Computed values

Formula & Symmetry & Case & Theory & Result \\
\hline
intermetallic ZrRuIn & - & (010)-cut slab, t$_{film}$ ≈ 12 Å, surface ∥ parent {001}_tet, Ga replacing the outermost In & GGA-PBEsol & vacuum work function 3.36 eV \\
monoclinic IrO$_{4}$PtRaSe$_{2}$ & C2, no. 5 & - & r²SCAN & average distance d$_{avg}$ from O to the 2 nearest atoms 2.016 Å; average distance d$_{avg}$ from Se to the 2 nearest atoms 2.433 Å \\